Ca2MnAg3Ge4 (No. 21) / DFT (PBEsol) / total magnetic moment per atom 0.3 Bohr magnetons per atom
Pd2CuAl (No. 139) / DFT (PBEsol) / bulk modulus B0 183 GPa
3R-WS2 (R3m), +1% uniaxial strain along [11-20] / r2SCAN+D3(BJ) / average transverse strain -0.218 %
In5N2P2As (No. 160), +2.4% biaxial strain in the (0001) plane, other dimensions held / r2SCAN meta-GGA (remark: without LO-TO splitting) / top zone-centre optical mode 510 cm-1
LaAgIn5 (P4/mmm) / DFT (PBEsol) / theoretical energy band gap 0.0 eV
GeSi2 (No. 164) / vdW-DF3-opt2 / theoretical minimum direct energy gap 1.092 eV
VCl2 (C2/m), +4.5% shear strain between [010] and [001] / rVV10 / frequency of the highest optical mode at Γ in the computed cell 303.4 cm-1 / max. atomic spin moment ms 2.464 μB / strain energy per atom 1.197 meV per atom / τ 0.403 GPa
Ag3TeF (No. 146) / r2SCAN+D3(BJ) / electron effective mass 0.49 m_0